DFT-PBEsol run on Ag2Ga2GeO6 (C2/m), at 9 GPa finished: calculated smallest direct gap = 1.157 eV
DFT-r2SCAN run on W₅MoSi₂ (P-4m2) finished: resistivity from phonons at 300 K (in the basal plane) = 13.88 μΩ cm, resistivity from phonons at 300 K (along c) = 14.41 μΩ cm, electron-phonon coupling constant λ = 0.446, electrons' mean free path at 300 K = 7.451 nm
MACE-MPA-0+D3(BJ) (machine-learned potential) run on InNbS₄ (P2/c) finished: shear modulus (Hill average) = 28.26 GPa, Young's modulus (Hill average) = 75.17 GPa, highest zone-centre vibration of the computed cell = 359.1 cm⁻¹, Poisson's ratio (Hill average) = 0.330, longitudinal speed of sound in a polycrystal = 4.973 km/s, transverse speed of sound in a polycrystal = 2.504 km/s
r2SCAN+D3(BJ) run on α-diarsenic tritelluride (C2/m) finished: lattice constant a = 14.57 Å, lattice constant b = 4.019 Å, lattice constant c = 9.971 Å, density = 6.083 g/cm³, mean distance to the nearest neighbour = 2.703 Å, β of the conventional cell = 94.97 °; vs measured: a = 14.4 Å (300 K, on the paper's own axes), density = 6 g/cm³ (300 K)
rev-vdW-DF2 run on SrGe₂Te₃ (P-3m1) (remark: without LO-TO splitting) finished: highest zone-center phonon frequency = 155 cm-1
DFT-PBEsol run on Ti₃Ru₂PtFe₃Al₃ (Imm2) finished: volume = 13.0 Å³/atom
DFT-PBEsol run on Ir₂Ni (Immm) (remark: without LO-TO splitting) finished: highest zone-center phonon frequency = 223 cm-1
RPA@r2SCAN run on Ti₂TaGe (Fm-3m) finished: formation energy = -0.25 eV/atom